Q: What does DFT-r2SCAN give for SmOF [R-3m] (remark: 4f moments left out)?
A: The net moment is 0.00 μB per atom.

Q: What does DFT-r2SCAN give for SrMo₅O₈ [P2₁/c]?
A: The net moment is 0.00 μB per atom.

Task: estimate the PBE0 result for YAlF₆ [Fm-3m].
Answer: net moment 0.00 μB per atom

Q: What does r2SCAN+U give for TiVO₄ [P-42₁m]?
A: The net moment is 0.00 μB per atom.

Q: What does r2SCAN+rVV10 give for V₃SbO₁₀ [Pc]?
A: The net moment is 0.00 μB per atom.

Task: estimate the r2SCAN+D4 result for r-BN.
Answer: net moment 0.00 μB per atom

Q: What does r2SCAN+U give for Ni₇VO₈ [Fm-3m]?
A: The net moment is 0.31 μB per atom.

Q: What does r2SCAN+rVV10 give for BiTeBr [P3m1]?
A: The net moment is 0.00 μB per atom.

Task: estimate the DFT-r2SCAN result for LaBiBr6 [P-6].
Answer: net moment 0.00 μB per atom

Task: estimate the r2SCAN+rVV10 result for POBr [P2₁2₁2₁].
Answer: net moment 0.00 μB per atom

Q: What does rev-vdW-DF2 give for Tl₂SrF₄ [I4/mmm]?
A: The net moment is 0.00 μB per atom.

Q: What does r2SCAN+U give for RhVO4 [P43]?
A: The net moment is 0.00 μB per atom.

Q: What does HSEsol give for CsYSnS₄ [P-1]?
A: The net moment is 0.00 μB per atom.

Q: What does DFT-r2SCAN give for Re₂OsB₆ [P6₃/mmc]?
A: The net moment is 0.00 μB per atom.

Q: What does DFT-r2SCAN give for AlVO₄ [Cmcm]?
A: The net moment is 0.00 μB per atom.

Task: estimate the DFT-HSE06 result for BaPb₄O₅ [P4/n].
Answer: net moment 0.00 μB per atom

Q: What does r2SCAN+U give for RaNiO₃ [R-3m] (remark: the magnetic order is undecided)?
A: The net moment is 0.00 μB per atom.

Task: estimate the DFT-r2SCAN result for MgSc(CN₂)N [P2₁/m].
Answer: net moment 0.00 μB per atom

Q: What does DFT-r2SCAN give for Sc₅CS₄ [I4/m]?
A: The net moment is 0.00 μB per atom.

Q: What does DFT (LDA) give for ScTiH3 [P4/nmm]?
A: The net moment is 0.00 μB per atom.

Task: estimate the DFT-r2SCAN result for Ta₄C₃ [C2/m].
Answer: net moment 0.00 μB per atom

Task: estimate the DFT-r2SCAN result for Ta₂WCN₂ [P3m1].
Answer: net moment 0.00 μB per atom

Task: estimate the DFT-r2SCAN result for La₅Si₃O₁₃ [P6₃/m].
Answer: net moment 0.00 μB per atom

Q: What does r2SCAN+U give for BaNiO₂ [P6/mmm]?
A: The net moment is 0.00 μB per atom.